Simulation summary

Hg₄CdTeSe₄ [I-4m2, no. 119]
functional: HSE06
density: 7.39 g/cm³
energy above competing phases: 9 meV/atom